formula; space group; theory; remark; energy of formation [eV per atom]
Ti2Nb2GaC3; P63/mmc, #194; HSE; -; -0.84
Nb10MoW; C2/m, #12; HSE; doubtful: it includes the strain energy of another functional's geometry; -0.02
Y2GaTe; Cmcm, #63; MS-PBEl; doubtful: it includes the strain energy of another functional's geometry; -1.10
SrHfP2; R3m, #160; PET-MAD-S 1.6 (machine-learned potential); -; -1.35
Sc2FeSi2; C2/m, #12; GGA-PBEsol; -; -0.85
CsKPdH4; I-4m2; PET-MAD-S 1.6 (machine-learned potential); -; -0.31
Mg5AgZn2; I4/mcm; PET-OMat-S (machine-learned potential); -; -0.10
Cr2In4SeS7; Cm, #8; r²SCAN; -; -0.81
RbAuS2; P4/mbm, #127; PET-OMat-S (machine-learned potential); -; -0.60
NbMo6; R-3, #148; HSE; doubtful: it includes the strain energy of another functional's geometry; -0.05
Sr6Hg4Sn3Ge; C2, #5; GGA-PBEsol; -; -0.58
Sr3MgHf2Zr2Sb8; C2/m, #12; r²SCAN; -; -0.82
K2PtI4; P4/mmm, #123; TPSS; doubtful: it includes the strain energy of another functional's geometry; -0.97
SnPb2CdS4; P4/mmm, #123; BLYP; -; -0.57
MgY2Sc; P4mm; HSE; doubtful: it includes the strain energy of another functional's geometry; -0.02
LuSc5IrO12; P1, #1; r²SCAN; -; -3.21